Pt1 Ru4 Sc5 (P4/mmm, no. 123), (101) face, 6.2 Å film; PET-OMat-S (machine-learned potential); surface energy: 1.99 J/m²
hexagonal La2O3 (P-3m1, no. 164), (10-11) face, 8.9 Å film; r2SCAN+D3(BJ)-ATM+SOC (remark: doubtful: it includes the strain energy of another functional's geometry); surface energy: 1.37 J/m²